Computed values

Calculations on ordered Ga<sub>0.4</sub>Al<sub>0.6</sub>As [R3m, #160] with GGA-PBEsol yield a hole mass (harmonic mean over directions) of 0.165 m_e, a shear modulus (Hill average) of 40.96 GPa, a Young's modulus (Hill average) of 103.1 GPa, an elastic constant C11 of 133.4 GPa and an elastic constant C12 of 44.01 GPa. With r2SCAN meta-GGA, we obtain for Ba2Y2O5 [C2/m] (remark: doubtful: two programs disagree under PBEsol) a hole mass (harmonic mean over directions) of 1.375 m_e. Calculations on CsYHgBr6 [P312] with MGGAC (remark: doubtful) yield a hole mass (harmonic mean over directions) of 5.201 m_e. With DFT-LDA, we obtain for MgZn3Se4 [P-43m] a hole mass (harmonic mean over directions) of 0.270 m_e and an energy of mixing from ZnSe and MgSe in the F-43m structure of 14.25 meV/atom.